Simulation summary

Calculations on ordered WS1.75Se0.25 [Pm] (under biaxial strain of -1.6% in the (001) plane) with HSE06@PBE yield a calculated band gap of 1.35 eV.